Simulation summary

Hg2MgZn3S6 (space group Cm), +4.5% shear strain between [001] and [010]; PET-OMat-S (machine-learned potential); E<sub>strain</sub>: 3.091 meV atom⁻¹; shear stress τ: 0.961 GPa
Ag<sub>2</sub>CO<sub>3</sub> (space group P2<sub>1</sub>/m, no. 11), -0.75% (010) biaxial strain; r2SCAN meta-GGA; E<sub>strain</sub>: 0.403 meV atom⁻¹; average of the two in-plane principal stresses (tension taken as positive): -0.690 GPa